Calculated properties

HSE06 predicts that As on Si's site next to interstitial O in 4H-SiC (P63mc) has a total magnetic moment in charge state +1 of 0 Bohr magnetons and a total magnetic moment in charge state -1 of 0 Bohr magnetons.
r2SCAN with HSE06 band edges predicts that Li on Sr's site in Sr2GaTaO6 (I4/m) has a free-to-bound emission linewidth at 300 K (electron capture in charge state 0) of 0.66 eV.
HSE06 gives Mn on Li's site in Li2B6O9F2 (Cc) a (2+/+) thermodynamic transition level above the valence band edge of 0.09 eV, a (2+/+) thermodynamic transition level below the conduction band edge of 8.03 eV, a (+/-) thermodynamic transition level above the valence band edge of 5.73 eV, a (+/-) thermodynamic transition level below the conduction band edge of 2.39 eV, a (-/3-) thermodynamic transition level above the valence band edge of 7.63 eV and a (-/3-) thermodynamic transition level below the conduction band edge of 0.49 eV.
PBE0 predicts that carbon on the aluminum site in α-Al<sub>2</sub>O<sub>3</sub> (R-3c) (remark: the host may rearrange around C_Al(-3)) has a metastable (2-/3-) thermodynamic transition level above the valence band edge of 6.34 eV.
r2SCAN predicts that the (10-11) surface plane of rhombohedral Hf<sub>4</sub>ScN<sub>5</sub> (R-3m) (outermost layer a half layer of Sc, subsurface N) has a work function of 3.44 eV.
HSE06 predicts that bromine on the selenium site in orthorhombic AgTmSe<sub>2</sub> (P2<sub>1</sub>2<sub>1</sub>2<sub>1</sub>) (4a position with (x, y, z) = (0.23, 0.58, 0.73)) (remark: 4f levels left out) has a (+/0) thermodynamic transition level above the valence band edge of 2.01 eV and a (+/0) thermodynamic transition level below the conduction band edge of 0.04 eV.
r2SCAN with HSE06 band edges gives potassium on the barium site in tetragonal HfBa<sub>2</sub>O<sub>4</sub> (I4/mmm) a free-to-bound emission linewidth at 300 K (electron capture in charge state 0) of 0.61 eV.
r2SCAN with HSE06 band edges gives fluorine on the oxygen site in rhombohedral ZrZnBi<sub>2</sub>O<sub>6</sub> (R3) (9b (0.1 0.73 0.28), allowed μ<sub>i</sub> giving the lowest defect E<sub>form</sub>) (remark: further charges may be stable) an energy of formation for net charge +1 with the electron chemical potential at the VBM of -2.12 eV.
HSE06 gives the (001) surface plane of tetragonal spinel NbZnLiO<sub>4</sub> (outermost layer a half layer of Zn, subsurface O, from the bulk band edges) an ionization potential of 8.03 eV.
r2SCAN+rVV10 with HSE06 band edges gives sulfur on the fluorine site in trigonal SnB<sub>2</sub>O<sub>3</sub>F<sub>2</sub> (P31m) (remark: further charges may be stable) a free-to-bound emission linewidth at 300 K (electron capture in charge state 0) of 0.63 eV.
r2SCAN+rVV10 with HSE06 band edges predicts that a tellurium vacancy in orthorhombic SnAg<sub>2</sub>Te<sub>2</sub>Se (Cmc2<sub>1</sub>) (Δμ at the growth limit of lowest defect ΔH<sub>f</sub>) (remark: further charges may be stable) has an energy of formation for net charge 0 with the electron chemical potential at the VBM of 0.97 eV.
HSE06 gives the (10-14) surface plane of rhombohedral GaZr<sub>2</sub>P<sub>3</sub>O<sub>12</sub> (R-3c) (outermost layer ZrO<sub>2</sub>, subsurface O, from the bulk band edges) an E<sub>vac</sub> − E<sub>CBM</sub> of 1.24 eV.